At the PBEsol level, Pb₅Ge₄Sn (Imm2) shows an electronic DOS in a window of about ±0.2 eV centered on the Fermi energy of 0.201 states/eV per atom.

According to PBEsol, scotlandite (lead sulphite) has a calculated lowest direct band-gap energy E_dir of 3.260 eV.

At the OFR2 level, CaFeNiSi₂ (C2) (remark: doubtful: it includes the strain energy of another functional's geometry) shows a relative energy E_rel (reference: I4̄m2 ordering) of 3.768 meV per atom.

At the HSE06+BSE level, CdHfF₆ (P4/mmm) (P4/mmm site ordering, fraction of unlike pairs = 67%) shows a binding energy of the lowest zero-momentum exciton of 2.215 eV, an optical gap (lowest bright exciton) of 5.134 eV, a strong-absorption onset (α = 10 μm⁻¹) of 5.018 eV, a R at 589 nm of 4.197 % and an optical constant n at 589 nm of 1.515.

At the EAM (force field) level, Co₄Pd₄PtCu₄ (I4/m) (remark: without LO-TO splitting) shows an ω_max(Γ) of 243 cm^-1.

According to r2SCAN+D4, C₂H₈N₂ (P2₁/c) (at 1 gigapascals) has an electron effective mass of 0.60 m_e.

At the r²SCAN level, Nb₃Ga₄ (Immm) shows an electronic DOS in a window of about ±0.2 eV centered on the Fermi energy of 0.403 states/eV per atom.

According to LDA, Fe₄Ga₃Ge (P4/mmm) has an electronic DOS in a window of about ±0.2 eV centered on the Fermi energy of 1.080 states/eV per atom, a spin polarization around the Fermi energy of -38.87 % and a maximum atom-resolved spin moment of 0.596 μ_B.

According to r²SCAN, In6CN2 (C2/m) (on the lattice of Sc6CN2) has an electronic DOS in a window of about ±0.2 eV centered on the Fermi energy of 0.233 states/eV per atom.

According to LDA+U, Au₂Co₂TeO₆ (C2/m) (lattice fixed to that of Ag₂Co₂TeO₆) has a maximum atom-resolved spin moment of 2.614 μ_B.

At the PBEsol level, CrAsS₂ (C2/m) (remark: doubtful: it relaxed to a cell whose proportions differ from the given one's by over 8%) shows a formation energy per atom of -0.34 eV/atom.

At the r2SCAN+D3(BJ) level, SrBi2O4 (C2/m) (-2% biaxial strain in the (100) plane) shows a volume per atom of 17.4 Å³ per atom.

At the PBEsol+DMFT level, Co4Ni3 (I4/mmm) shows a largest screened d-shell local moment in the paramagnetic phase of 0.858 μ_B, a max. instantaneous d moment of 1.629 μ_B and a quasiparticle mass enhancement 1/Z of 2.249.

At the HSEsol level, Ti₂Ag₃ (I4/mmm) (at 15 gigapascals) shows an electronic DOS in a window of about ±0.2 eV centered on the Fermi energy of 0.408 states/eV per atom, a spin polarization around the Fermi energy of -2.80 % and a maximum atom-resolved spin moment of 0.860 μ_B.

At the TM level, Si₉C₇ (P3m1) shows a calculated bandgap energy of 0.00 eV.

At the PBEsol level, TaNbW₂Co₈ (P3m1) shows a lowest optical phonon frequency at Γ (imaginary shown as negative) of 49.64 cm^-1.